DFT results

wurtzite AlN with Gd on 8.33% of the cation sites ((0001) film at -3% biaxial strain, one quasi-random Al44Gd4N48 cell, single domain) was studied in DFT-PBEsol (remark: not checked against measurements), where its elastic modulus C11 equals 368 GPa, its elastic modulus C12 equals 169 GPa, its elastic modulus C13 equals 122 GPa, its elastic modulus C33 equals 376 GPa and its elastic modulus C44 equals 81 GPa.

polar orthorhombic (Pca21) HfO2 with Ce on 6.25% of the cation sites ((111) film at 0% biaxial strain, one quasi-random Hf30Ce2O64 cell, single domain, axis 1 the long one and 3 along the polarization as counted from fluorite) was studied in DFT-PBEsol (remark: not checked against measurements), where its elastic modulus C11 equals 376 GPa, its elastic modulus C22 equals 391 GPa, its elastic modulus C33 equals 381 GPa, its elastic modulus C23 equals 133 GPa, its elastic modulus C13 equals 119 GPa and its elastic modulus C12 equals 151 GPa.